Computed values

[HSE06 ΔSCF on r²SCAN+rVV10 geometries] F-covered AlN(0001) (3 F per 4 topmost Al), C atom (bonded to 3 H and C; C-C 1.47 Å) of intact adsorbed acetylacetone (enol), at a coverage of 1.00/nm² (remark: its lab check passed, but had no case like this; the slab has an unscreened polarization field; the slab's own field lowers the top's lines by roughly 0.55 eV against the substrate's; a bond of the surface opens): C 1s BE (vs. E_vac of the adsorbate-free surface, one-point calibration to experiment) = 290.66 eV
[HSE06 ΔSCF on r²SCAN+rVV10 geometries] dried a-SiO2 slab with a free OH coverage of 1.4 nm⁻² and strained Si exposed at the surface, C atom (bonded to 2 H, O and C; one of 3 alike) of intact adsorbed (3-aminopropyl)triethoxysilane, at a coverage of 0.69/nm² (remark: its lab check passed, but had no case like this; one small patch, and a learned potential made the glass; the surface is metastable, as it has a lower form): C 1s BE (vs. E_vac of the adsorbate-free surface, one-point calibration to experiment) = 292.68 eV
[PBEsol ΔSCF on r²SCAN+rVV10 geometries] pristine molybdenum (110) substrate, C atom (in C14H20HfO; bonded to 3 C, and to Mo of the surface) of reacted Hf(MeCp)2Me(OMe) (rearranged), at a coverage of 0.65/nm² (remark: its lab check passed, but had no case like this; other products may be lower): C 1s binding energy (referenced to the Fermi level, calibrated to one measured line) = 284.12 eV
[r²SCAN ΔSCF on r²SCAN+rVV10 geometries] hydroxylated (0001)-oriented α-Al2O3 slab with 5.1 singly coordinated and 5.1 bridging OH groups per nm², C atom (in C3H9Si; bonded to 3 H and Si; one of 3 alike) of the adsorbed product of the step O-H* + SiMe3(NMe2) → O-SiMe3* + HNMe2, at a coverage of 0.73/nm² (remark: its lab check passed, but had no case like this; the product may have lower forms): C 1s BE (vs. E_vac of the adsorbate-free surface, one-point calibration to experiment) = 289.27 eV
[PBEsol ΔSCF on r²SCAN+rVV10 geometries] pristine ruthenium (0001) substrate, C atom (in C14H18Ru; bonded to 3 C and Ru) of reacted Ru(EtCp)2 (rearranged), at a coverage of 0.99/nm² (remark: its lab check passed, but had no case like this; other products may be lower; a charge-transfer final state, so the main line may lie higher): C 1s binding energy (referenced to the Fermi level, calibrated to one measured line) = 284.78 eV
[r²SCAN ΔSCF on r²SCAN+rVV10 geometries] pristine copper (111) substrate, C atom (bonded to 3 H and C; one of 4 alike) of intact adsorbed SiH2(NEt2)2, at a coverage of 0.67/nm² (remark: its lab check passed, but had no case like this; the hole is probably overscreened in this small cell; a charge-transfer final state, so the main line may lie higher): C 1s binding energy (referenced to the Fermi level, calibrated to one measured line) = 285.35 eV
[PBEsol ΔSCF on r²SCAN+rVV10 geometries] β-Si3N4(0001):F,NH (6.0 and 6.0 nm⁻²), C atom (in C6H18N3Zr; bonded to 3 H and N; one of 6 alike) of reacted Zr(NMe2)4 (split into C6H18FN3Zr (with F from the slab, with no bond to the surface) and C2H6N (on Si)), at a coverage of 0.67/nm² (remark: its lab check passed, but had no case like this; other products may be lower): C 1s BE (vs. E_vac of the adsorbate-free surface, one-point calibration to experiment) = 290.91 eV
[r²SCAN ΔSCF on r²SCAN+rVV10 geometries] clean rutile TiO2(110), C atom (in C2H5; bonded to 3 H and C) of the adsorbed product of the step ZnEt2 → ZnEt* + Et*, at a coverage of 0.87/nm² (remark: its lab check passed, but had no case like this; the product may have lower forms): C 1s BE (vs. E_vac of the adsorbate-free surface, one-point calibration to experiment) = 289.92 eV
[RPBE ΔSCF on r²SCAN+rVV10 geometries] clean C54-TiSi2(001), C atom (in C5H5; bonded to H and 2 C, and to Ti of the surface; one of 5 alike) of reacted TiCp(NMe2)3 (split into C6H18N3Ti (on Si and Ti) and C5H5 (on Ti)), at a coverage of 0.64/nm² (remark: its lab check passed, but had no case like this; the thin slab distorts; the surface is metastable, as it has a lower form; other products may be lower): C 1s binding energy (referenced to the Fermi level, calibrated to one measured line) = 284.43 eV
[PBEsol ΔSCF on r²SCAN+rVV10 geometries] hydroxylated (-111) surface of monoclinic ZrO2 with 4.5 bridging OH groups per nm², C atom (bonded to H, 2 C and Hf; C-C 1.41 to 1.42 Å, C-Hf 2.53 Å; one of 5 alike) of intact adsorbed HfCp2Cl2, at a coverage of 0.75/nm² (remark: its lab check passed, but had no case like this; partly dissociated, with a bond stretched by over 18%; at best metastable, as a reacted form is lower; a bond of the surface opens): C 1s BE (vs. E_vac of the adsorbate-free surface, one-point calibration to experiment) = 289.28 eV
[HSE06 ΔSCF on r²SCAN+rVV10 geometries] Ge(100)-(2×1) with every dimer capped by one OH and one H, the OH groups aligned on one side of the row, C atom (in C4H13N2Si; bonded to 3 H and N; one of 4 alike) of the adsorbed product of the step O-H* + SiH(NMe2)3 → O-SiH(NMe2)2* + HNMe2, at a coverage of 0.78/nm² (remark: its lab check passed, but had no case like this; the product may have lower forms): C 1s BE (vs. E_vac of the adsorbate-free surface, one-point calibration to experiment) = 290.59 eV
[HSE06 ΔSCF on r²SCAN+rVV10 geometries] (2×1)-reconstructed Si(100) surface with each dimer atom capped by one H, C atom (in C6H14O3V; bonded to H, O and 2 C; one of 2 alike) of the adsorbed product of the step Si-H* + VO(OiPr)3 → Si-VO(OiPr)2* + iPrOH, at a coverage of 0.85/nm² (remark: its lab check passed, but had no case like this; the product may have lower forms): C 1s BE (vs. E_vac of the adsorbate-free surface, one-point calibration to experiment) = 291.26 eV
[r²SCAN ΔSCF on r²SCAN+rVV10 geometries] fluorinated monoclinic HfO2(001) with 7.6 × 10¹⁴ bridging F atoms/cm², C atom (bonded to H and 2 O) of intact adsorbed HCOOH, at a coverage of 0.95/nm² (remark: its lab check passed, but had no case like this; one of several forms of this termination; the surface is metastable, as it has a lower form; less sure, as electrons probably drifted into a level that the hole pulls down): C 1s BE (vs. E_vac of the adsorbate-free surface, one-point calibration to experiment) = 295.32 eV
[r²SCAN ΔSCF on r²SCAN+rVV10 geometries] pristine (10-10)-oriented slab of wurtzite-phase ZnO, C atom (in CHO2; bonded to H and 2 O) of reacted HCOOH (split into CHO2 (on Zn) and H (on O)), at a coverage of 0.75/nm² (remark: other products may be lower; less sure, as electrons probably drifted into a level that the hole pulls down): C 1s BE (vs. E_vac of the adsorbate-free surface, one-point calibration to experiment) = 293.54 eV
[r²SCAN ΔSCF on r²SCAN+rVV10 geometries] beta-Ga2O3 (010) (clean surface), C atom (bonded to 3 H and C) of intact adsorbed EtSH, at a coverage of 0.73/nm² (remark: its lab check passed, but had no case like this; the surface is metastable, as it has a lower form; at best metastable, as a reacted form is lower): C 1s BE (vs. E_vac of the adsorbate-free surface, one-point calibration to experiment) = 290.94 eV
[r²SCAN ΔSCF on r²SCAN+rVV10 geometries] pristine iridium (111) substrate, C atom (in a molecule with no bond to the surface; bonded to 3 H and Si; one of 6 alike) of intact adsorbed SiMe3(NHSiMe3), at a coverage of 0.98/nm² (remark: its lab check passed, but had no case like this; at best metastable, as a reacted form is lower; the hole is probably overscreened in this small cell): C 1s binding energy (referenced to the Fermi level, calibrated to one measured line) = 283.78 eV
[PBEsol ΔSCF on r²SCAN+rVV10 geometries] pristine platinum (111) substrate, C atom (bonded to O and 2 C, and to Pt of the surface) of intact adsorbed acetylacetone (enol), at a coverage of 0.94/nm² (remark: its lab check passed, but had no case like this): C 1s binding energy (referenced to the Fermi level, calibrated to one measured line) = 285.45 eV
[r²SCAN ΔSCF on r²SCAN+rVV10 geometries] bare W(110), C atom (bonded to H and 2 C, and to 3 W of the surface) of intact adsorbed Mo(C6H6)2, coverage 0.88 per nm² (remark: its lab check passed, but had no case like this; partly dissociated, with a bond stretched by over 18%): C 1s binding energy (referenced to the Fermi level, calibrated to one measured line) = 284.88 eV
[r²SCAN ΔSCF on HSE06 geometries] HfO2/SiO2 on Si0.75Ge0.25(001) pseudomorphically strained to Si, added C atom (bonded to 3 H at 1.08 to 1.09 Å and 1 Si at 1.86 Å; 0.3 Å into the amorphous SiO2 from the Si0.75Ge0.25/SiO2 interface at the channel's upper face) at a Si dangling bond (backed by one Ge, one O and one Si) with added CH3 (charge 0; 0.2 Å into the amorphous SiO2 from the Si0.75Ge0.25/SiO2 interface at the channel's upper face) in a stack (remark: atoms' shifts narrowly missed their lab check; one small model of the interface; the alloy is an ordered stand-in): C 1s BE referenced to the Si0.75Ge0.25 VBM (calibrated to a single experimental peak) = 283.52 eV